DFT results

With HSE12, we obtain for MgRh$_{2}$ intermetallic in P6$_{3}$/mmc a theoretical energy band gap of 0.00 eV.
With WC, we obtain for Pb$_{7}$BaSi$_{4}$O$_{16}$ in Pm a theoretical energy band gap of 3.00 eV.